Simulation summary

PBEsol run on a 2-atom Mg cluster on α-cristobalite SiO2(101) with 4.9 single silanols per nm², lowest form found, unreacted with the surface (remark: the same calculation in r2SCAN+rVV10 missed its lab check) finished: binding energy per atom against isolated adatoms (positive if bound) = 0.07 eV, energy to detach one atom as an isolated adatom = 0.14 eV, energy per atom relative to the bulk metal = 1.46 eV, binding energy per atom against free atoms (positive if bound) = 0.26 eV
rev-vdW-DF2 run on Mg_2 on fully CH3-terminated Si(111) (one CH3 on each top Si atom), most favorable adsorption geometry found, cluster unreacted with the surface (remark: the same calculation in r2SCAN+rVV10 missed its lab check) finished: binding energy per atom against isolated adatoms (positive if bound) = 0.04 eV, energy to detach one atom as an isolated adatom = 0.07 eV, energy per atom relative to the bulk metal = 1.22 eV, binding energy per atom against free atoms (positive if bound) = 0.16 eV
r²SCAN+rVV10 run on clean m-HfO2(-111) surface with an adsorbed Re_5 cluster, most favorable adsorption geometry found, cluster unreacted with the surface (remark: this method missed its lab check; rests on an intact structure that is metastable against reacting with the surface) finished: binding energy per atom against isolated adatoms (positive if bound) = 3.03 eV, energy to detach one atom as an isolated adatom = 4.25 eV, energy to split into adsorbed clusters of 3 and 2 atoms = 5.05 eV
PBEsol run on 6-atom Mg nanocluster on Ru(0001) with O occupying 25% of the hcp hollows in a (2×2) superstructure, most favorable adsorption geometry found, cluster unreacted with the surface (remark: the same calculation in r2SCAN+rVV10 missed its lab check; a larger cell may hold a lower, longer shape; rests on an intact structure that is metastable against reacting with the surface) finished: binding energy per atom against isolated adatoms (positive if bound) = -0.05 eV, energy to detach one atom as an isolated adatom = -0.02 eV, energy per atom relative to the bulk metal = -0.59 eV, binding energy per atom against free atoms (positive if bound) = 2.31 eV, energy to split into adsorbed clusters of 4 and 2 atoms = -0.15 eV, energy to split into adsorbed clusters of 3 and 3 atoms = -0.09 eV
HSE06+D3(BJ)//r²SCAN+rVV10 run on GaAs(110)-supported In_6 cluster (bare support), most favorable adsorption geometry found, cluster unreacted with the surface (remark: the same calculation in r2SCAN+rVV10 missed its lab check; the flat form isn't level) finished: binding energy per atom against isolated adatoms (positive if bound) = 0.39 eV, binding energy per atom against free atoms (positive if bound) = 2.51 eV, energy to split into adsorbed clusters of 4 and 2 atoms = 0.99 eV
rev-vdW-DF2 run on cluster of 5 Bi atoms on a MoSe2 monolayer, most favorable adsorption geometry found, cluster unreacted with the surface (remark: the same calculation in r2SCAN+rVV10 missed its lab check) finished: binding energy per atom against isolated adatoms (positive if bound) = 1.89 eV, energy to detach one atom as an isolated adatom = 1.44 eV, binding energy per atom against free atoms (positive if bound) = 2.30 eV, energy to split into adsorbed clusters of 3 and 2 atoms = 2.12 eV
r²SCAN+rVV10 run on RuO2(110)-supported Fe_2 cluster (bare support), most favorable adsorption geometry found, cluster unreacted with the surface (remark: this method missed its lab check; the slab's magnetism may be an artefact) finished: binding energy per atom against isolated adatoms (positive if bound) = 0.06 eV, energy to detach one atom as an isolated adatom = 0.12 eV, energy per atom relative to the bulk metal = 0.67 eV, binding energy per atom against free atoms (positive if bound) = 4.21 eV